N2 adsorbed on α-cristobalite SiO2(101) with 4.9 F per nm², coverage 0.61 per nm², intact
functional: r²SCAN+rVV10
closest-contact distance between adsorbate N and surface Si atoms not bonded to each other: 3.52 Å
largest change in N–N bond distance upon adsorption: 0.000 Å